Computed values

InGaAsSb [I-4m2, No. 119]; DFT-PBEsol; energy of formation: -0.13 eV/atom
In3GaSb4 [P-43m, No. 215]; MACE-MPA-0 (machine-learned potential); energy of formation: -0.13 eV/atom
SrAl2HfO6 [R32, No. 155]; SevenNet-0 (machine-learned potential); energy of formation: -3.04 eV/atom
GaIn4P4As [R3m, No. 160]; SCAN (remark: doubtful: it includes the strain energy of another functional's geometry); energy of formation: -0.32 eV/atom
Er2Ni4GaSi3 [P4mm, No. 99]; DFT-PBE; energy of formation: -0.77 eV/atom
TiSn3S7Te [R3m, No. 160]; DFT-PBEsol (remark: doubtful: it includes the strain energy of another functional's geometry); energy of formation: -0.56 eV/atom
ZrMoTi2Si4 [Pmmm, No. 47]; PET-OMat-S (machine-learned potential); energy of formation: -0.40 eV/atom
PtNi3Al4 [P4/mmm, No. 123]; rVV10; energy of formation: -0.71 eV/atom
InGaO3 [R3m]; RPBE (remark: doubtful: it includes the strain energy of another functional's geometry); energy of formation: -1.06 eV/atom
Sc4Al3N7 [Cm, No. 8]; DFT-r2SCAN (remark: doubtful: it includes the strain energy of another functional's geometry); energy of formation: -1.78 eV/atom
In3B2PSb4 [R3m, No. 160]; MACE-MPA-0 (machine-learned potential); energy of formation: 0.25 eV/atom
Ga2AlInSe6 [Cm, No. 8]; DFT-r2SCAN; energy of formation: -0.68 eV/atom
GaAlSb2 [P3m1, No. 156]; vdW-DF-cx (remark: doubtful: it includes the strain energy of another functional's geometry); energy of formation: -0.10 eV/atom
SiGe5P8 [Pm, No. 6]; SevenNet-0 (machine-learned potential); energy of formation: 0.10 eV/atom
MgAgP [P-62m, No. 189]; DFT-r2SCAN (remark: doubtful: it includes the strain energy of another functional's geometry); energy of formation: -0.33 eV/atom
ErNi2Sn [P6_3/mmc, No. 194]; DFT-PBE; energy of formation: -0.42 eV/atom
Bi2TiScO6 [Amm2, No. 38]; MACE-MPA-0 (machine-learned potential) (remark: doubtful: it relaxed to a cell whose proportions differ from the given one's by over 8%); energy of formation: -2.35 eV/atom
δ-Al3Pd2 [P-3m1]; DFT-PBEsol (remark: doubtful: it includes the strain energy of another functional's geometry); energy of formation: -0.79 eV/atom
NiAl [Pnma, No. 62]; DFT-PBE; energy of formation: -0.56 eV/atom; vs experimental value: NiAl (CsCl type, Pm-3m): formation enthalpy = -28.3 kcal/mol, or -0.614 eV/atom (298 K)
CsLuScCAs [P4mm, No. 99]; PET-OMat-S (machine-learned potential); energy of formation: -0.42 eV/atom
Mn6AlBSb [P-6, No. 174], moments aligned ferromagnetically; DFT (LDA) (remark: doubtful: it includes the strain energy of another functional's geometry); energy of formation: 0.09 eV/atom
CoPtPdNi [Pmmm, No. 47]; RPBE (remark: doubtful: it includes the strain energy of another functional's geometry); energy of formation: 0.02 eV/atom
MnFePdNi9 [P4mm, No. 99]; DFT-PBE; energy of formation: -0.06 eV/atom
GeSi6C7 [R3m, No. 160]; revPBE (remark: doubtful: it includes the strain energy of another functional's geometry); energy of formation: -0.12 eV/atom